Simulation summary

crystal & space group & system & method & result & lab value \\
\hline
magnesium cadmium zinc oxide (MgCdZn₃O₅) & P2₁/c & (100)-oriented surface & r²SCAN & surface formation energy 0.8 J m-2 & - \\
strontium calcium nitride (SrCa₂N₂) & C2/m & - & r²SCAN & E_f -0.8 eV atom⁻¹ & - \\
gadolinium boride (Gd₂B₅) & P2₁/c & (011)-oriented surface & r²SCAN & surface formation energy 1.9 J m-2 & - \\
Ga2O3 & P-3m1 & - & HSE06 & calculated VBM–CBM gap 2.5 eV & Ga2O3 (C2/m): band gap 4.8 eV (approximate) \\